formula & space group & system & method & result \\
\hline
Li2TaNbO6 & #5 & +1% biaxial strain in the (100) plane & SevenNet-l3i5 (machine-learned potential) & E_strain 0.920 meV per atom; mean in-plane normal stress in the tension-positive convention 1.149 GPa \\
LiGaO2 & #123 & -0.8% uniaxial strain along [001] & LAK & E_strain 1.230 meV per atom; σ (uniaxial, tension positive) -4.309 GPa \\